DFT results

compound & space group & case & theory & calculated lowest direct bandgap [eV] & measured \\
\hline
3C-SiC & F-43m & +1% biaxial strain in the (111) plane & DFT-LDA & 4.418 & unstrained SiC (3C, F-43m): smallest direct gap = 6.0 eV (298 K) \\